Computed values

Q: What does HSEsol give for BaSrCaB<sub>2</sub>O<sub>6</sub> in Cm, #8 (remark: doubtful: it includes the strain energy of another functional's geometry)?
A: The Ba<sub>2</sub>CaB<sub>2</sub>O<sub>6</sub>–Sr<sub>2</sub>CaB<sub>2</sub>O<sub>6</sub> mixing energy (C2/m endmembers as reference) is 8.820 meV per atom.